Crystal & Symmetry & Case & Functional & Calculated band gap [eV] \\
\hline
BaTl$_{2}$Te$_{4}$ & Cccm, orthorhombic & - & rev-vdW-DF2 & 0.00 \\
Sr$_{4}$ZnMg & P4/mmm, tetragonal & - & HSE12s & 0.00 \\
Lu$_{2}$C$_{3}$N$_{6}$ & R$\bar{3}$c, rhombohedral & -0.8% uniaxial strain along [1-100] & RS-DDH & 6.31 \\
GaAl2As3 & C2221 & on the lattice of GaAl2P3 & CAM-B3LYP & 4.55 \\